Formula	Functional	Remark	Result
interstitial H in amorphous In-Ga-Zn oxide (In:Ga:Zn = 1:3:6)	HISS	a learned potential made the glass; not checked against measurements; leaves out levels buried in the valence band; some of its traps are shallow in r2SCAN, and may ionise in a larger cell	standard deviation over sites of the filled Kohn-Sham defect level (charge -1, as a hydroxyl beside two trapped electrons) 0.57 eV
H_i defect in amorphous In-Ga-Zn oxide, cation ratio In:Ga:Zn = 2:1:3	HSE06 hybrid DFT	a learned potential made the glass; not checked against measurements; leaves out levels buried in the valence band; some of its traps are shallow in r2SCAN, and may ionise in a larger cell	standard deviation over sites of the filled Kohn-Sham defect level (charge -1, as a hydroxyl beside two trapped electrons) 0.46 eV
interstitial H in amorphous In-Ga-Zn oxide (In:Ga:Zn = 3:2:1)	HSE06 hybrid DFT	a learned potential made the glass; not checked against measurements; leaves out levels buried in the valence band; some of its traps are shallow in r2SCAN, and may ionise in a larger cell	standard deviation over sites of the filled Kohn-Sham defect level (charge -1, as a hydroxyl beside two trapped electrons) 0.36 eV
hydrogen interstitial in melt-quenched amorphous InGaZnO₄ (270 K/ps)	r2SCAN meta-GGA	a learned potential made the glass; not checked against measurements; leaves out levels buried in the valence band; some of its traps are shallow in r2SCAN, and may ionise in a larger cell	standard deviation over sites of the filled Kohn-Sham defect level (charge -1, as a hydroxyl beside two trapped electrons) 0.34 eV
O-site vacancy in amorphous quaternary In–Ga–Zn–O, In:Ga:Zn = 5:1:6	HSE06 hybrid DFT	a learned potential made the glass; probably too shallow; leaves out levels buried in the valence band; some of its traps are shallow in r2SCAN, and may ionise in a larger cell	site-to-site spread (SD) of the occupied defect Kohn-Sham eigenvalue, charge state 0 0.39 eV
an O vacancy in amorphous In-Ga-Zn oxide (In:Ga:Zn = 2:3:1)	r2SCAN meta-GGA	a learned potential made the glass; probably too shallow; leaves out levels buried in the valence band; some of its traps are shallow in r2SCAN, and may ionise in a larger cell	site-to-site spread (SD) of the occupied defect Kohn-Sham eigenvalue, charge state 0 0.40 eV
vacant O site in amorphous Ga–Zn oxide (Ga:Zn = 1:1)	HSE06 (relaxed in HSE06)	a learned potential made the glass; probably too shallow; leaves out levels buried in the valence band	site-to-site spread (SD) of the occupied defect Kohn-Sham eigenvalue, charge state 0 0.33 eV
H_i defect in amorphous In-Ga-Zn oxide, cation ratio In:Ga:Zn = 1:1:4	HSE06 hybrid DFT	a learned potential made the glass; not checked against measurements; leaves out levels buried in the valence band; some of its traps are shallow in r2SCAN, and may ionise in a larger cell	standard deviation over sites of the filled Kohn-Sham defect level (charge -1, as a hydroxyl beside two trapped electrons) 0.50 eV
substitutional hydrogen on an oxygen site, H_O, in amorphous indium gallium zinc oxide (In:Ga:Zn = 5:1:3)	DD-PBE0	a learned potential made the glass; not checked against measurements; leaves out levels buried in the valence band; some of its traps are shallow in r2SCAN, and may ionise in a larger cell	site-to-site spread (SD) of the occupied defect Kohn-Sham eigenvalue, charge state -1 0.26 eV
O vacancy with one H inside, in amorphous GaZnO (cation ratio Ga:Zn = 2:1)	HSE06 (relaxed in HSE06)	a learned potential made the glass; not checked against measurements; leaves out levels buried in the valence band; some of its traps are shallow in r2SCAN, and may ionise in a larger cell	site-to-site spread (SD) of the occupied defect Kohn-Sham eigenvalue, charge state -1 0.35 eV
a-In-Ga-O (In:Ga = 3:1) containing an H_i defect	DD-PBE0	a learned potential made the glass; not checked against measurements; leaves out levels buried in the valence band; some of its traps are shallow in r2SCAN, and may ionise in a larger cell	standard deviation over sites of the filled Kohn-Sham defect level (charge -1, as a hydroxyl beside two trapped electrons) 0.39 eV
O-site vacancy in amorphous quaternary In–Ga–Zn–O, In:Ga:Zn = 4:2:3	HISS	a learned potential made the glass; leaves out levels buried in the valence band; some of its traps are shallow in r2SCAN, and may ionise in a larger cell	site-to-site spread (SD) of the occupied defect Kohn-Sham eigenvalue, charge state 0 0.50 eV
substitutional hydrogen on an oxygen site, H_O, in amorphous indium gallium zinc oxide (In:Ga:Zn = 1:1:2)	HISS	a learned potential made the glass; not checked against measurements; leaves out levels buried in the valence band; some of its traps are shallow in r2SCAN, and may ionise in a larger cell	site-to-site spread (SD) of the occupied defect Kohn-Sham eigenvalue, charge state -1 0.41 eV
substitutional hydrogen on an oxygen site, H_O, in amorphous indium gallium zinc oxide (In:Ga:Zn = 3:1:1)	HSE06 hybrid DFT	a learned potential made the glass; not checked against measurements; leaves out levels buried in the valence band; some of its traps are shallow in r2SCAN, and may ionise in a larger cell	site-to-site spread (SD) of the occupied defect Kohn-Sham eigenvalue, charge state -1 0.35 eV
O-site vacancy in amorphous quaternary In–Ga–Zn–O, In:Ga:Zn = 3:1:2	r2SCAN meta-GGA	a learned potential made the glass; probably too shallow; leaves out levels buried in the valence band; some of its traps are shallow in r2SCAN, and may ionise in a larger cell	site-to-site spread (SD) of the occupied defect Kohn-Sham eigenvalue, charge state 0 0.30 eV
a-In-Zn-O (In:Zn = 5:1) containing an H_i defect	DD-PBE0	a learned potential made the glass; not checked against measurements; leaves out levels buried in the valence band; some of its traps are shallow in r2SCAN, and may ionise in a larger cell	standard deviation over sites of the filled Kohn-Sham defect level (charge -1, as a hydroxyl beside two trapped electrons) 0.30 eV